Computed values

1. bare RuAl(110) surface, Si atom (bonded to 3 H and Cl) of intact adsorbed SiH3Cl, surface coverage 1.00 nm⁻²: RPBE ΔSCF on r2SCAN+rVV10 geometries (remark: not checked against measurements; at best metastable, as a reacted form is lower) Si 2p3/2 binding energy shift relative to Si bonded to 3 H and Cl in gas-phase SiH₃Cl, with the work function of the adsorbate-free surface added -1.87 eV
2. Ru(0001) with a quarter monolayer of atomic oxygen adsorbed at hcp hollows in a (2×2) arrangement, Si atom (in Cl2Si; bonded to 2 Cl, and to O and Ru of the surface) of reacted SiCl4 (split into Cl2Si (on O and Ru) and 2 × Cl (on Ru)), surface coverage 0.99 nm⁻²: r2SCAN ΔSCF on r2SCAN+rVV10 geometries (remark: not checked against measurements; other products may be lower) silicon 2p3/2 core-electron binding energy shift (ΔCEBE) from Si bonded to 4 Cl in gaseous SiCl₄, after addition of the work function of the surface without adsorbate -4.19 eV, initial-state component of the Si 2p3/2 XPS chemical shift with respect to Si coordinated by 4 Cl in gaseous SiCl₄, after addition of the adsorbate-free substrate's work function -1.48 eV, core-hole screening part of ΔE_B(Si 2p3/2) relative to Si coordinated by 4 Cl in SiCl₄(g), with the adsorbate-free work function Φ added -2.71 eV
3. non-crystalline Si₃N₄ functionalized with NH₂ at 4.3 groups/nm² and NH at 4.3 groups/nm², Si atom (bonded to 2 H and 2 Cl, and to N of the surface) of intact adsorbed SiH2Cl2, surface coverage 0.86 nm⁻²: PBEsol ΔSCF on r2SCAN+rVV10 geometries (remark: not checked against measurements; one small patch, and a learned potential made the glass; the surface is metastable, as it has a lower form) Si 2p3/2 XPS chemical shift vs. Si bonded to 2 H and 2 Cl in SiH₂Cl₂ vapor -2.99 eV
4. uncovered (110) face of tungsten, Si atom (bonded to N and 3 C) of intact adsorbed SiMe3(NMe2), surface coverage 0.88 nm⁻²: PBEsol ΔSCF on r2SCAN+rVV10 geometries (remark: not checked against measurements) core-level Si 2p3/2 binding-energy shift (relative to Si bonded to N and 3 C in gaseous SiMe3(NMe2), after adding the adsorbate-free surface's work function) 0.28 eV
5. Ir(111), with a quarter layer of O in fcc hollows (2×2), Si atom (bonded to N and 3 C) of intact adsorbed SiMe3(NMe2), coverage 0.98 per nm²: r2SCAN ΔSCF on r2SCAN+rVV10 geometries (remark: not checked against measurements; at best metastable, as a reacted form is lower; the hole is probably overscreened in this small cell) core-level Si 2p3/2 binding-energy shift (relative to Si bonded to N and 3 C in gaseous SiMe3(NMe2), after adding the adsorbate-free surface's work function) 0.26 eV, final-state (screening) part of the Si 2p3/2 shift (relative to Si bonded to N and 3 C in gaseous SiMe3(NMe2), after adding the adsorbate-free surface's work function) -1.52 eV
6. Mo(110)-(2×1) with 0.5 ML of O in threefold hollow sites, Si atom (bonded to 3 H and N; Si-N 1.73 Å; one of 2 alike) of intact adsorbed trisilylamine, surface coverage 0.89 nm⁻²: PBEsol ΔSCF on r2SCAN+rVV10 geometries (remark: not checked against measurements; at best metastable, as a reacted form is lower) Si 2p3/2 binding energy shift relative to Si bonded to 3 H and N in gas-phase SiH₃(NSi₂H₆), with the work function of the adsorbate-free surface added -1.02 eV
7. clean, distorted cubic TaN(100) surface, Si atom (in H4NSi2; bonded to H and N, and to 2 N of the surface) of reacted trisilylamine (split into SiH2 (on N and Ta), 3 × H (on Ta) and H4NSi2 (on N and Ta)), surface coverage 0.65 nm⁻²: r2SCAN ΔSCF on r2SCAN+rVV10 geometries (remark: not checked against measurements; the thin slab distorts; the surface is metastable, as it has a lower form; the slab is probably too thin, so it may be 0.4 eV off; other products may be lower) Si 2p3/2 binding energy shift relative to Si bonded to 3 H and N in gas-phase SiH₃(NSi₂H₆), with the work function of the adsorbate-free surface added -2.53 eV, initial-state part of the Si 2p3/2 shift (relative to Si bonded to 3 H and N in gaseous SiH3(NSi2H6), after adding the adsorbate-free surface's work function) -0.04 eV, final-state (screening) part of the Si 2p3/2 shift (relative to Si bonded to 3 H and N in gaseous SiH3(NSi2H6), after adding the adsorbate-free surface's work function) -2.49 eV
8. clean monoclinic HfO₂(1̄11) surface, Si atom (bonded to N and 3 C; one of 2 alike) of intact adsorbed SiMe3(NHSiMe3), surface coverage 0.76 nm⁻²: r2SCAN ΔSCF on r2SCAN+rVV10 geometries (remark: not checked against measurements; at best metastable, as a reacted form is lower) core-level Si 2p3/2 binding-energy shift (relative to Si bonded to N and 3 C in gaseous SiMe3(NHSiMe3)) 0.49 eV, initial-state part of the Si 2p3/2 shift (relative to Si bonded to N and 3 C in gaseous SiMe3(NHSiMe3)) 1.55 eV, final-state (screening) part of the Si 2p3/2 shift (relative to Si bonded to N and 3 C in gaseous SiMe3(NHSiMe3)) -1.06 eV
9. bare CoSi2(111), ending in a Si-Co-Si trilayer, Si atom (in SiH3; bonded to 3 H, and to Co of the surface) of reacted SiH4 (split into SiH3 (on Co) and H (on Co and Si)), coverage 0.91 per nm²: PBEsol ΔSCF on r2SCAN+rVV10 geometries (remark: not checked against measurements; other products may be lower) silicon 2p3/2 core-electron binding energy shift (ΔCEBE) from Si bonded to 4 H in gaseous SiH₄, after addition of the work function of the surface without adsorbate -2.65 eV
10. α-cristobalite SiO₂(101) with 4.9 Q³ silanols/nm², Si atom (in SiH2; bonded to 2 H, and to O of the surface) of the adsorbed product of the step O-SiH2(NEt2)* + H → O-SiH2* + HNEt2 (earlier: SiH2(NEt2)2 binds at O-H and loses NEt2 as HNEt2), surface coverage 0.61 nm⁻²: PBEsol ΔSCF on r2SCAN+rVV10 geometries (remark: not checked against measurements; the product may have lower forms) core-level Si 2p3/2 binding-energy shift (relative to Si bonded to 2 H and 2 N in gaseous SiH2(NEt2)2) 1.46 eV
11. hydroxylated α-Al₂O₃(0001) slab carrying 15.3 bridging OH groups per square nanometer of surface, Si atom (bonded to 3 Cl and Si) of intact adsorbed Si2Cl6, surface coverage 0.73 nm⁻²: r2SCAN ΔSCF on r2SCAN+rVV10 geometries (remark: not checked against measurements; partly dissociated, with a bond stretched by over 18%; a bond of the surface opens) Si 2p3/2 binding energy minus that of Si bonded to 3 Cl and Si in gaseous Si₂Cl₆ -2.74 eV, ΔBE_initial-state(Si 2p3/2) vs. Si bonded to 3 Cl and Si in Si₂Cl₆(g) -1.87 eV, core-hole screening contribution to the Si 2p3/2 binding energy shift with respect to Si bound to 3 Cl and another Si in gaseous Si₂Cl₆ -0.87 eV
12. hydroxylated anatase TiO₂ (001) facet with 4.7 singly coordinated OH groups per nm², Si atom (in C5H16NSi, which has no bond to the surface; bonded to 3 C and N) of reacted SiMe3(NMe2) (turned into C5H16NSi (with H from the slab, with no bond to the surface)), surface coverage 0.78 nm⁻²: HSE06 ΔSCF on r2SCAN+rVV10 geometries (remark: not checked against measurements; the real surface's full reconstruction is left out; other products may be lower) Si 2p3/2 core-electron binding energy shift (ΔCEBE) from Si attached to N and 3 C in an isolated Me3SiNMe2 molecule 1.55 eV
13. uncovered (111) face of rhodium, Si atom (bonded to 4 C) of intact adsorbed SiMe4, surface coverage 1.01 nm⁻²: PBEsol ΔSCF on r2SCAN+rVV10 geometries (remark: not checked against measurements; the hole is probably overscreened in this small cell) core-level Si 2p3/2 binding-energy shift (relative to Si bonded to 4 C in gaseous SiMe4, after adding the adsorbate-free surface's work function) -0.67 eV
14. amorphous InGaZnO4 with 6.9 OH per nm², Si atom (in H8NSi3; bonded to 2 H and N, and to O of the surface) of reacted trisilylamine (split into H8NSi3 (on O) and H (on Ga)), coverage 0.86 per nm²: HSE06 ΔSCF on r2SCAN+rVV10 geometries (remark: not checked against measurements; one small patch, and a learned potential made the glass; the surface is metastable, as it has a lower form; other products may be lower) Si 2p3/2 photoelectron binding-energy shift ΔE_b, taking Si bonded to 3 H and N in gaseous SiH₃(NSi₂H₆) as zero -0.88 eV
15. fully NH-covered TiN(111), with NH on the N sites that continue the bulk lattice, Si atom (in C3H9Si; bonded to 3 C, and to N of the surface) of the adsorbed product of the step N-H* + SiMe3(NMe2) → N-SiMe3* + HNMe2, surface coverage 1.08 nm⁻²: RPBE ΔSCF on r2SCAN+rVV10 geometries (remark: not checked against measurements; an idealized termination; the product may have lower forms; the hole is probably overscreened in this small cell) core-level Si 2p3/2 binding-energy shift (relative to Si bonded to N and 3 C in gaseous SiMe3(NMe2), after adding the adsorbate-free surface's work function) -2.52 eV
16. uncovered (111) face of copper, Si atom (bonded to 3 O and C) of intact adsorbed Si(nPr)(OMe)3, surface coverage 0.67 nm⁻²: RPBE ΔSCF on r2SCAN+rVV10 geometries (remark: not checked against measurements) core-level Si 2p3/2 binding-energy shift (relative to Si bonded to 3 O and C in gaseous Si(nPr)(OMe)3, after adding the adsorbate-free surface's work function) -0.04 eV
17. OH/Si(111) (1 ML, atop), Si atom (in C3H9Si; bonded to 3 C, and to O of the surface) of the adsorbed product of the step O-H* + SiMe3(NMe2) → O-SiMe3* + HNMe2, surface coverage 0.87 nm⁻²: r2SCAN ΔSCF on r2SCAN+rVV10 geometries (remark: not checked against measurements; an idealized termination; the product may have lower forms) Si 2p3/2 core-electron binding energy shift (ΔCEBE) from Si attached to N and 3 C in an isolated Me3SiNMe2 molecule -0.53 eV, initial-state part of the Si 2p3/2 shift (relative to Si bonded to N and 3 C in gaseous SiMe3(NMe2)) 0.57 eV, final-state (screening) part of the Si 2p3/2 shift (relative to Si bonded to N and 3 C in gaseous SiMe3(NMe2)) -1.10 eV
18. bare AlN(101̄0) surface, Si atom (in C3H9Si; bonded to 3 C, and to N of the surface) of reacted SiMe4 (split into C3H9Si (on Al and N) and CH3 (on Al)), surface coverage 1.08 nm⁻²: HSE06 ΔSCF on r2SCAN+rVV10 geometries (remark: not checked against measurements; other products may be lower) core-level Si 2p3/2 binding-energy shift (relative to Si bonded to 4 C in gaseous SiMe4) 0.12 eV
19. uncovered (0001) face of cobalt, Si atom (in Cl2Si; bonded to 2 Cl, and to 2 Co of the surface) of reacted SiCl4 (split into Cl2Si (on Co) and 2 × Cl (on Co)), surface coverage 1.19 nm⁻²: RPBE ΔSCF on r2SCAN+rVV10 geometries (remark: not checked against measurements; other products may be lower) silicon 2p3/2 core-electron binding energy shift (ΔCEBE) from Si bonded to 4 Cl in gaseous SiCl₄, after addition of the work function of the surface without adsorbate -4.66 eV
20. clean NiSi(010) surface (indexed in Pnma with b as the shortest axis), Si atom (bonded to 3 C and Cl) of intact adsorbed SiMe3Cl, surface coverage 0.89 nm⁻²: r2SCAN ΔSCF on r2SCAN+rVV10 geometries (remark: not checked against measurements; the thin slab distorts; the surface is metastable, as it has a lower form; at best metastable, as a reacted form is lower; the hole is probably overscreened in this small cell) ΔBE(Si 2p3/2) vs. Si bonded to 3 C and Cl in Me3SiCl(g) after adding Φ of the adsorbate-free surface -0.62 eV, final-state (screening) part of the Si 2p3/2 shift (relative to Si bonded to 3 C and Cl in gaseous SiMe3Cl, after adding the adsorbate-free surface's work function) -1.69 eV
21. Si0.5Ge0.5(100)-(2×1), with one H on each dimer atom, Si atom (in ClH2Si; bonded to 2 H and Cl, and to Si of the surface) of the adsorbed product of the step Si-H* + SiH2Cl2 → Si-SiH2Cl* + HCl, coverage 0.82 per nm²: PBEsol ΔSCF on r2SCAN+rVV10 geometries (remark: not checked against measurements; one random arrangement of the alloy; the product may have lower forms) Si 2p3/2 XPS chemical shift vs. Si bonded to 2 H and 2 Cl in SiH₂Cl₂ vapor -3.24 eV
22. bare monoclinic ZrO2(-111), Si atom (in C3H9Si; bonded to 3 C, and to O of the surface) of reacted SiHMe3 (split into C3H9Si (on O) and H (on Zr)), coverage 0.75 per nm²: PBEsol ΔSCF on r2SCAN+rVV10 geometries (remark: not checked against measurements; other products may be lower) core-level Si 2p3/2 binding-energy shift (relative to Si bonded to H and 3 C in gaseous SiHMe3) -0.05 eV
23. adsorbate-free Ge(100) with buckled Ge-Ge dimers in a p(2×2) arrangement, Si atom (in H8NSi3; bonded to 3 H and N; Si-N 1.72 Å) of reacted trisilylamine (split into H8NSi3 (on Ge) and H (on Ge)), surface coverage 0.78 nm⁻²: PBEsol ΔSCF on r2SCAN+rVV10 geometries (remark: not checked against measurements; other products may be lower) Si 2p3/2 photoelectron binding-energy shift ΔE_b, taking Si bonded to 3 H and N in gaseous SiH₃(NSi₂H₆) as zero -1.10 eV